Computed values

formula; symmetry; case; functional; remark; result
Cd2Zn5S5Te2; R3m; Cl substituting for S (site 1 of 5), 1 in 15; DFT (r2SCAN); doubtful; "net spin magnetic moment per cell 0.333 Bohr magnetons; maximum local spin moment 0.020 Bohr magnetons"
CuInW2O8; P2, monoclinic; V_{W} (q = 0) center (site 2 of 2), 24-atom cell; DFT (r2SCAN); -; "net spin magnetic moment per cell 4 Bohr magnetons; maximum local spin moment 0.957 Bohr magnetons"
orthorhombic copper metagermanate; -; H_{O} center (3-fold site), 1 in 18; r2SCAN+rVV10; not the ground state; "net spin magnetic moment per cell 5 Bohr magnetons; maximum local spin moment 0.713 Bohr magnetons"
Mo2S2SeTe; P-6m2, hexagonal; V_{Se} (q = 0) center, 36-atom cell; rVV10; -; "net spin magnetic moment per cell 0.091 Bohr magnetons; maximum local spin moment 0.024 Bohr magnetons"
FrZnAs; P63/mmc, hexagonal; As_{Zn} (q = 0) center, 24-atom cell; DFT (PBEsol); doubtful; "net spin magnetic moment per cell 0.333 Bohr magnetons; maximum local spin moment 0.048 Bohr magnetons"
orthorhombic La2CoO4; Cmce, orthorhombic; P_{O} center (6-fold site), 1 in 16; DFT (r2SCAN); doubtful; net spin magnetic moment per cell 9.001 Bohr magnetons
MnHfAs2O8; I-4m2, tetragonal; Mn_{As} (q = 0) center (site 2 of 2), 36-atom cell; mTASK; not the ground state; "net spin magnetic moment per cell 17 Bohr magnetons; maximum local spin moment 4.716 Bohr magnetons"
rhombohedral indium(II) selenide; -; substitutional vanadium on the selenium site (site 1 of 2), 1 in 14; HLE16; -; "net spin magnetic moment per cell 4.999 Bohr magnetons; maximum local spin moment 3.475 Bohr magnetons"
LiHSe; Cc; neutral H vacancy, 72-atom cell; r2SCAN+rVV10; -; "net spin magnetic moment per cell 1 Bohr magnetons; maximum local spin moment 0.547 Bohr magnetons"
Mg2AsN3; Cmc21, orthorhombic; Se_{N} center (next to 1 As), 1 in 24; DFT (r2SCAN); -; "net spin magnetic moment per cell 1 Bohr magnetons; maximum local spin moment 0.295 Bohr magnetons"
pyrochlore-type indium pyrosilicate; -; Pb_{In} center, 1 in 8; AM05; doubtful; "net spin magnetic moment per cell 0.102 Bohr magnetons; maximum local spin moment 0.031 Bohr magnetons"
AcOBr; P4/nmm; Se substituting for Br, 6.25% Se; DFT (r2SCAN); -; "net spin magnetic moment per cell 1 Bohr magnetons; maximum local spin moment 0.652 Bohr magnetons"
Al4P3As; Pmm2; neutral As vacancy, 32-atom cell; DFT (r2SCAN); -; "net spin magnetic moment per cell 1 Bohr magnetons; maximum local spin moment 0.076 Bohr magnetons"
Ba3Ti2SnO9; P-3m1, trigonal; V_{Ba} (q = 0) center (site 2 of 2), 30-atom cell; MS-B86bl; -; "net spin magnetic moment per cell 1.999 Bohr magnetons; maximum local spin moment 0.484 Bohr magnetons"
Ti2Pd2InSb; Fdd2, orthorhombic; Ti_{Pd} (q = 0) center, 24-atom cell; RS-DDH; -; "net spin magnetic moment per cell 4 Bohr magnetons; maximum local spin moment 1.042 Bohr magnetons"
CsSrN9; C2/c, monoclinic; C_{N} center (site 2 of 5), 1 in 36; r2SCAN+D4; -; "net spin magnetic moment per cell 1 Bohr magnetons; maximum local spin moment 0.291 Bohr magnetons"
Fe3Al2Si3; P-1, triclinic; Mn_{Al} center (13-fold site), 1 in 8; DFT (PBEsol); -; "net spin magnetic moment per cell 4 Bohr magnetons; maximum local spin moment 2.888 Bohr magnetons"
Na2CaPbCl6; R3, rhombohedral; Se_{Cl} center (site 2 of 2), 1 in 18; SOGGA11; -; "net spin magnetic moment per cell 1 Bohr magnetons; maximum local spin moment 0.480 Bohr magnetons"
double perovskite LiLa2MoO6; -; N_{O} center (site 2 of 3), 1 in 24; DFT (PBEsol); -; "net spin magnetic moment per cell 3 Bohr magnetons; maximum local spin moment 0.493 Bohr magnetons"
hexagonal barium metatitanate; P63/mmc, hexagonal; Sc_{Ti} center (site 1 of 2), 1 in 6; hybrid DFT (HSE06); -; "net spin magnetic moment per cell 1 Bohr magnetons; maximum local spin moment 0.142 Bohr magnetons"
RaCuB2O5; C2; Fe substituting for Cu, 1 in 6; DFT (r2SCAN); -; "net spin magnetic moment per cell 9 Bohr magnetons; maximum local spin moment 3.529 Bohr magnetons"
Sb2Se2Te; R-3m; Pt substituting for Sb, 1 in 26; MS-B86bl; doubtful: the moment doesn't fit the electron count, so bands are partly filled on this k-mesh; "net spin magnetic moment per cell 0.502 Bohr magnetons; maximum local spin moment 0.115 Bohr magnetons"
hexagonal gallium monosulfide; -; Fe_{Ga} center, 1 in 16; TASK; -; "net spin magnetic moment per cell 5 Bohr magnetons; maximum local spin moment 3.737 Bohr magnetons"
scheelite-type scandium orthovanadate; -; v_{Sc} (q = 0) center, 24-atom cell; r2SCAN+D3(BJ); -; "net spin magnetic moment per cell 3 Bohr magnetons; maximum local spin moment 0.464 Bohr magnetons"